Calculated properties

1. (0 1 0) Co$_2$Na$_3$O$_6$Sb surface (C2/m), 9.1 Å thick: r²SCAN average distance from each atom to its closest neighbor 2.088 Å, vertical distance between the film's topmost and bottommost nuclei 8.044 Å, shortest interatomic distance d$_{min}$ 1.969 Å
2. SiGeS4 (I41/a): rev-vdW-DF2 enthalpy of formation -0.6 eV/atom
3. BiIrY (P31m), neutral Ir vacancy (VIr) (next to 3 Bi and 6 Y), 27-atom cell, chemical potentials of the pure elements: PET-MAD-S 1.6 (machine-learned potential) formation energy E$_f$ 0.7 eV
4. Nb4InSiC2 (P-6m2), neutral In vacancy, 32-atom cell: r²SCAN mean radial displacement of the defect's first coordination shell (positive outward) -0.009 Å, largest atomic shift in the host crystal 0.072 Å